PBE run on HfTi2N3 (space group I4/mmm), O substituting for N (next to 4 Hf and 2 Ti), 1 in 15 finished: N(E) within ~0.4 eV of EF = 0.389 states/eV per atom
HSE06@PBE run on BaHCl (space group P4/nmm), (100) surface, 10.9 Å film finished: calculated lowest direct band-gap energy E_dir = 4.458 eV
PBEsol run on TiNbO4 (space group #119), (100) slab, t_film = 3.9 Å finished: mean nearest-neighbour distance = 1.865 angstrom, film thickness (nucleus to nucleus) = 2.311 angstrom, closest atom–atom distance = 1.779 angstrom
PBEsol run on MnP-type CrP, (001) slab, t_film = 11.8 Å (remark: doubtful) finished: workfunction = 4.89 eV
PBE run on W3AlC2 (space group #194), point defect Ga_Al, 16.7% Ga-doped finished: N(E) within ~0.4 eV of EF = 0.596 states/eV per atom
PBE run on Co3Fe (space group #221) finished: formation energy from the elements = 0.01 eV atom⁻¹
r²SCAN+SOC run on ordered PtSi0.75Ge0.25 (space group #6) (remark: doubtful: it includes the strain energy of another functional's geometry) finished: ΔH_mix relative to PtSi (Pnma) and PtGe (Pnma) = 4.416 meV per atom
r2SCAN run on Sn3Ge3N8 (space group P-6), C substituting for N (next to 1 Ge and 2 Sn), 1 in 16 finished: lattice parameter a = 8.441 angstrom, cell parameter along the c axis = 3.264 angstrom, average distance from the dopant site to its 3 nearest neighbors = 2.001 angstrom, atomic volume change ΔΩ/Ω0 = 0.963 %
PBE0@PBE run on MgO (space group #225), (110) slab, t_film = 10.4 Å finished: calculated lowest direct band-gap energy E_dir = 4.448 eV; vs experimental value: bulk MgO (rock-salt, Fm-3m): band gap 8.0 eV (approximate value)
PBE run on Ge7Sn (space group P3m1), neutral Sn vacancy, under +3% of biaxial strain in the (0001) plane, 32-atom cell, Sn-rich finished: defect formation enthalpy ΔHf = 2.34 eV
PBE run on ordered Al0.5In0.25Ga0.25Se, point defect V_Al^{0} (next to 1 In and 3 Se) in a sheet, cell size N_atoms = 32 finished: VBM depth below vacuum = 5.71 eV
TPSS run on L21 TiNi2In, point defect Hf_Ti, 12.5% Hf-doped finished: N(E) within ~0.4 eV of EF = 0.774 states/eV per atom